First-principles data

* Sr2ZrNbO6 (P4/mmm, no. 123), at 8 GPa: GGA-PBEsol mean density of states in a window of roughly ±0.2 eV centred on EF 0.208 states/eV per atom
* RuPd2Pt3Si3 (Amm2, no. 38), on the lattice of RuPd2Ni3Si3: GGA-PBEsol mean density of states in a window of roughly ±0.2 eV centred on EF 0.423 states/eV per atom
* VNbO4 (I-4m2, no. 119), -1.5% uniaxial strain along [001]: GGA-PBE mean density of states in a window of roughly ±0.2 eV centred on EF 0.562 states/eV per atom, spin polarization near the Fermi level 89.93 %, maximum local spin moment 1.700 μB, energy difference ΔE with respect to the unstrained lattice 1.240 meV atom⁻¹, uniaxial stress (+ tensile, − compressive) -1.421 GPa
* In4C2Ge (R3m, no. 160), at 8 GPa: r2SCAN+rVV10 mean density of states in a window of roughly ±0.2 eV centred on EF 0.297 states/eV per atom